MgAgHf2Zr2Pd2 (P4mm), 1 + 1 superlattice / DFT-r2SCAN / density: 9.453 g/cm³ / mean distance to the nearest neighbour: 2.852 Å / lattice constant a: 3.331 Å / lattice constant c: 14.01 Å / mean distance from Mg to its 13 nearest neighbours: 3.111 Å / mean distance from Ag to its 13 nearest neighbours: 3.037 Å
MgMnW2O8 (P-1), 2 + 2 superlattice / DFT-PBEsol (remark: not the ground state; doubtful) / mean electron mass: 4.13 electron masses